Simulation summary

Formula; Space group; Case; Functional; Remark; Result
β-Si3N4(10-10) with 4.5 NH2 and 4.5 NH per nm²; -; "O atom (bonded to N and Si of the surface; accepting 2 H bonds from N) of reacted atomic O (turned into H2NO (with NH2 from the slab, on Si)), coverage 0.76 per nm²"; HSE06 ΔSCF on r2SCAN+rVV10 geometries; "not checked against measurements; other products may be lower"; core-level O 1s binding-energy shift (relative to O bonded to 2 H in gaseous H2O) -3.03 eV
hydroxylated monoclinic ZrO₂(-111) facet bearing 4.5 bridging OH groups per square nanometer; -; "reaction O-[C4H12NSi]* + Zr(NMe2)4 → O-Zr(NMe2)3* + [C4H12NSi]NMe2* (Zr(NMe2)4 = tetrakis(dimethylamido)zirconium) at a full inhibitor layer of bis(dimethylamino)dimethylsilane (bound by SiMe2(NMe2)2 + H* → SiC4H12N* + C2H7N; 2.3 per nm²), less one molecule per cell,, 1.33 nm² surface unit cell, gas-phase pressure of 10 Pa"; transition-state theory on optB88-vdW//r2SCAN+rVV10; "not checked against measurements; an unconfirmed saddle; with estimated vibrations"; log10 of the rate constant of the reaction from the adsorbed state in s⁻¹ (250 °C) -24.5
amorphous HfO₂ (6.7 F nm⁻²); -; ligand transfer F* + HCOOH → HCOO* + HF, which hands HCOO to a top Hf atom (originally bonded to 5 F and 1 O), 1.19 nm^2 surface supercell; transition-state theory on RPBE//r2SCAN+rVV10; "r2SCAN+rVV10 missed its lab check on barriers; a lower path may exist; one patch of a glass that a learned potential made; the barrier may be largely the molecule's release from another site; the products lie above the transition state; the surface is metastable, as it has a lower form"; "log10 of the rate of crossing the barrier in s⁻¹ (from the gas at 1 Torr, per free site, 250 °C) -3.6; log10 of the rate of crossing the barrier in s⁻¹ (from the gas at 1 Torr, per free site, 350 °C) -2.9; log10 of the rate constant of crossing the barrier in s⁻¹ (from the adsorbed state, 150 °C) -0.4; log10 of the rate constant of crossing the barrier in s⁻¹ (from the adsorbed state, 250 °C) 2.1; log10 of the rate constant of crossing the barrier in s⁻¹ (from the adsorbed state, 350 °C) 3.8"
a-InGaZnO (In:Ga:Zn = 3:1:1); -; "In atom (bonded to 5 O; 3.63 Å from the defect) at an O vacancy (charge +2; the missing O was bonded to 3 In; nearest metals In at 2.2 Å, In at 2.2 Å, In at 2.7 Å, In at 3.4 Å and In at 3.6 Å)"; r2SCAN; "such values missed their lab check, which had only other elements; a learned potential made the glass; includes a lasting rearrangement of the glass"; "quadrupole coupling C_Q of ¹¹⁵In 293 MHz; field-gradient asymmetry η 0.36"
hexagonal BN; -; Ni at an interstitial site (Niᵢ); r2SCAN+rVV10 with HSE06 band edges; a lower state may be missing; "zero phonon line (electron capture at charge +1) 3.07 eV; relaxation energy (electron capture at charge +1) 1.00 eV; mean phonon energy (electron capture at charge +1) 70 meV; classical barrier to nonradiative capture (electron capture at charge +1) 1.07 eV; emission width at 300 K (electron capture at charge +1) 0.67 eV"
Si; Fd-3m; periodically ordered alloy containing 1 Bi_Si per 16 Si lattice sites, neutral Si₁₅Bi supercell, space group F-43m, (111)[11-2] shear, all other stress components relaxed; r2SCAN; -; "strain energy (at 21% shear strain) 86.3 meV/atom; strain energy (at 24.5% shear strain) 116.5 meV/atom; strain energy (at 28% shear strain) 149.3 meV/atom; strain energy (at 31.5% shear strain) 183.7 meV/atom; strain energy (at 35% shear strain) 219.1 meV/atom; strain energy (at 38.5% shear strain) 254.8 meV/atom"
Pd₅ZnP (palladium zinc phosphide); P4/mmm; -; LAK; not checked against measurements; "Fermi surface area summed over both spins 20.0 Å⁻²; mean Fermi velocity 7.02 ×10⁵ m/s; density of states at the Fermi level 0.275 states/(eV atom)"
Co(acac)2 adsorbed on Si-terminated CoSi2(111) precovered with 4.0 Si per nm²; -; 1.49 nm² cell, acac: acetylacetonate; rev-vdW-DF2; "this method missed its lab check on clean surfaces; it binds differently on the clean surface"; change in adsorption energy from the clean surface (positive if weaker) -0.12 eV
polar orthorhombic (Pca21) Hf0.5Zr0.5O2 with Sr on 3.12% of the cation sites and compensating vacancies on 1.56% of the O sites; -; (111) film at -3% biaxial strain, one quasi-random Zr16Hf15SrO63 cell; HSE06 on r2SCAN+rVV10 geometries; not checked against measurements; calculated band gap (counting any defect levels) 5.2 eV
Ga₂O₃ (amorphous); -; O atom (bonded to 3 Ga at 1.81 to 1.92 Å), no defects, quench #4; r2SCAN with semicore states; "such values missed their lab check; a learned potential made the glass"; quadrupole coupling C_Q of ¹⁷O 6.02 MHz
clean (0001) surface of ruthenium; -; "reaction RuO4 → RuO3* + O* at a full inhibitor layer of iodoethane (bound by EtI → C2H4* + I* + ½ H2; 2.5 per nm²), simulation cell cross-section 1.57 nm²"; optB88-vdW//r2SCAN+rVV10; "not checked against measurements; the inhibitors move aside, over an unknown barrier"; reaction energy (from the separated reactants to the adsorbed products) -3.85 eV
reaction TiBr4* + Si* → TiBr3* + SiBr* on Si-terminated C54-TiSi2(111) precovered with 8.8 Si per nm²; -; cell cross-section 1.36 nm^2; r2SCAN+rVV10//rev-vdW-DF2; the same calculation in rev-vdW-DF2 missed its lab check on clean surfaces' barriers; "activation barrier from the separately adsorbed reactants 0.72 eV; energy of the transition state less that on the clean surface, both relative to the gas 1.04 eV"
water-solvated [Y(HO₂)₂(OH)(H₂O)₃] complex; -; "distorted dodecahedral, singlet, ligand bound by 2 O and 2 OH, protonated at coordinated O ×2; ligand, in any protonation state: peroxide"; B3LYP-D4/C-PCM with no outer waters; -; "shortest bond length from Y to the ligand's O 2.237 Å; longest bond length from Y to the ligand's O 2.242 Å; bond length from Y to the ligand's OH 2.431 Å; bond length from Y to hydroxide 2.237 Å; shortest bond length from Y to water 2.440 Å; longest bond length from Y to water 2.512 Å"
perovskite SrTiO₃:Zr (1 Zr_Ti per 4 f.u.); -; P1 film in (001) orientation, strained +3% along both in-plane directions; DD-PBE0 on r2SCAN+rVV10 geometries; "not checked against measurements; for one orientation of the dopants; its symmetry isn't settled"; calculated band gap 4.4 eV
the gas-phase reaction BiH2(OSiMe3) → BiH2 + OSiMe3; -; -; a collision-limit estimate on PBE0-D3(BJ); not checked against measurements; "log10 of an upper bound on the high-pressure rate constant in s⁻¹ (200 °C) -13.0; log10 of an upper bound on the high-pressure rate constant in s⁻¹ (300 °C) -7.5; log10 of an upper bound on the high-pressure rate constant in s⁻¹ (400 °C) -3.7"
otherwise H-passivated Si(110) surface; -; "reaction GeH3* → GeH* + H2(g) (elimination from an adsorbed fragment; the group's H leaves with one of its own H atoms) at two bonded surface atoms (Ge-GeH3 and Ge-H), periodic surface cell, 1.25 nm²"; RPBE//r2SCAN+rVV10; "not checked against measurements; a higher saddle may lie on the way; the saddle covers only part of the step; the surface rearranged as it relaxed"; "activation barrier 1.61 eV; reverse barrier (from the adsorbed products) 0.42 eV"